Computed values

* ZrBaTe6 (Amm2, No. 38), +1.5% biaxial strain in the (001) plane: PBE+D3(BJ) longest distance from Zr to its first shell of neighbours 3.233 Å, strain normal to the (001) plane -0.731 %
* ZrTaTi2Si4 (Pmmm), -3.6% biaxial strain in the (100) plane: PBEsol longest distance from Zr to its first shell of neighbours 2.858 Å, strain normal to the (100) plane 4.024 %
* Zr4HfO10 (Immm): r2SCAN longest distance from Zr to its first shell of neighbours 2.205 Å
* ordered Zr0.5Ti0.5O2 (Pmma, No. 51), -1.5% biaxial strain in the (001) plane: PBEsol longest distance from Zr to its first shell of neighbours 2.198 Å, strain normal to the (001) plane 2.061 %